- Co₂NiCu [No. 25], -3.6% (001) biaxial strain: EAM (force field) E_strain 26.74 meV atom⁻¹, average in-plane stress (tensile positive) -10.86 GPa
- MgZn₅O₆ [No. 21], uniaxial strain ∥ [001]: -3%: rigid-ion Morse (force field) E_strain 1.200 meV atom⁻¹, uniaxial stress σ (positive in tension) -0.993 GPa
- K₄ZnAsP [No. 160], uniaxial strain ∥ [112̄0]: +3%: PBEsol E_strain 2.444 meV atom⁻¹, uniaxial stress σ (positive in tension) 0.777 GPa
- anatase-type SnO2 [I41/amd], -1.5% biaxial strain in the (100) plane: rigid-ion Morse (force field) E_strain 6.852 meV atom⁻¹, average in-plane stress (tensile positive) -5.724 GPa
- YScSi₂O₇ [No. 5], uniaxial strain ∥ [100]: -1%: PBEsol E_strain 0.893 meV atom⁻¹, uniaxial stress σ (positive in tension) -2.221 GPa
- ordered ZnS₀.₇₅Se₀.₂₅ [No. 156], +0.5% (112̄0) biaxial strain: PBEsol E_strain 0.361 meV atom⁻¹, average in-plane stress (tensile positive) 0.682 GPa
- Ag₅PS₄I₂ [No. 38], +2% (001) biaxial strain: revPBE+D3(BJ) E_strain 2.370 meV atom⁻¹, average in-plane stress (tensile positive) 0.797 GPa
- Ge₅Si₉ [No. 160], +1% (101̄0) biaxial strain: PET-MAD-S 1.6 (machine-learned potential) E_strain 2.184 meV atom⁻¹, average in-plane stress (tensile positive) 1.650 GPa
- KB₂C₆ [No. 38], uniaxial strain ∥ [010]: +1.5%: PBE (remark: doubtful) E_strain 2.907 meV atom⁻¹
- B₂NP [No. 156], uniaxial ε_[0001] = +3%, ε_⊥ = 0: PBEsol E_strain 15.10 meV atom⁻¹, uniaxial stress σ (positive in tension) 17.91 GPa
- Al₂NP [No. 160], +1.2% (0001) biaxial strain: TPSS E_strain 3.132 meV atom⁻¹, average in-plane stress (tensile positive) 2.763 GPa
- Pt2Ni2GeSi3 [Pm], +0.8% biaxial strain in the (100) plane: PBE (remark: doubtful) E_strain 1.405 meV atom⁻¹
- auricupride (AuCu₃), uniaxial strain ∥ [001]: +2%: CHGNet 0.3.0 (machine-learned potential) E_strain 0.820 meV atom⁻¹, uniaxial stress σ (positive in tension) 1.014 GPa
- Cs₄SnPI₃ [No. 187], uniaxial ε_[0001] = +1.5%, ε_⊥ = 0: SevenNet-l3i5+D3(BJ) (machine-learned potential) E_strain 1.188 meV atom⁻¹, uniaxial stress σ (positive in tension) 0.453 GPa
- wurtzite gallium monophosphide [No. 186], uniaxial strain ∥ [112̄0]: +0.5%: SevenNet-0+D3(BJ) (machine-learned potential) E_strain 0.124 meV atom⁻¹, uniaxial stress σ (positive in tension) 0.393 GPa
- Ba₂SrZr₂SnO₉ [No. 156], +1% (0001) biaxial strain: MACE-MPA-0 (machine-learned potential) E_strain 2.494 meV atom⁻¹, average in-plane stress (tensile positive) 2.654 GPa
- cubic indium monoarsenide [No. 216], -2% (001) biaxial strain: revPBE+D3(BJ) E_strain 5.081 meV atom⁻¹, average in-plane stress (tensile positive) -1.486 GPa
- trititanium aluminide [No. 194], -1.5% (0001) biaxial strain: EAM (force field) E_strain 6.142 meV atom⁻¹, average in-plane stress (tensile positive) -3.970 GPa
- W4Se5Te3 [Cm], +3.6% shear strain between [100] and [010]: PET-MAD-S 1.6+D3(BJ) (machine-learned potential) E_strain 0.981 meV atom⁻¹, shear stress σ_s 0.381 GPa
- ordered Sn₀.₅Ge₀.₁₂₅Si₀.₃₇₅ [No. 6], uniaxial strain ∥ [010]: -3%: PET-OMAD-S (machine-learned potential) E_strain 5.154 meV atom⁻¹, uniaxial stress σ (positive in tension) -2.013 GPa
- Ru₃MnO₈ [No. 12], +1.5% (001) biaxial strain: PET-OMat-S (machine-learned potential) E_strain 4.128 meV atom⁻¹, average in-plane stress (tensile positive) 4.068 GPa
- ordered W₀.₅Mo₀.₅O₃ [No. 25], uniaxial ε_[001] = +1.5%, ε_⊥ = 0: SevenNet-l3i5 (machine-learned potential) E_strain 1.485 meV atom⁻¹, uniaxial stress σ (positive in tension) 2.027 GPa
- gamma′-Cu₃Al, +1% (010) biaxial strain: PET-OMat-S (machine-learned potential) E_strain 1.574 meV atom⁻¹, average in-plane stress (tensile positive) 2.113 GPa
- indium(II) telluride [No. 12], -4.5% (001) biaxial strain: PBE+D3(BJ) E_strain 21.28 meV atom⁻¹, average in-plane stress (tensile positive) -2.209 GPa